compound; theory; remark; result
MoSi2(110) contact to 1L GeSe; r2SCAN+rVV10 with HSE06 band edges; this method failed a lab check: a barrier's change between two contacts, against spectra; "Schottky barrier Φ_n 0.768 eV; Schottky barrier Φ_p 1.102 eV"
film of Ag(001) on HfO2(001) (tetragonal zirconia type); r2SCAN+rVV10 with HSE06 band edges; -; Schottky barrier Φ_n 1.52 eV